Simulation summary

Compound, Case, Method, Remark, "Optical effective mass along the c axis (undoped host, rigid bands, same electron concentration) [m₀]", "m_opt,⊥c (undoped host, RBA, matched electron concentration) [m₀]"
"CdSe:Ga (wurtzite, P63mc) with Ga_Cd on 6.25% of the Cd sublattice, 1.1×10²¹ cm⁻³", "ordered neutral dopants, r2SCAN+rVV10 lattice parameters of the pristine host, spin-orbit coupling neglected", HSE06 on r2SCAN geometries, this method missed its lab check, 0.422, 0.454
"wurtzite CdSe, space group P6₃mc (No. 186), doped with I at 1.39% of the Se sites (2.4×10^20 cm^-3)", "ordered neutral dopants, r2SCAN+rVV10 lattice parameters of the pristine host, spin-orbit coupling neglected", TASK on r2SCAN geometries, the same calculation in HSE06 missed its lab check, 0.252, 0.288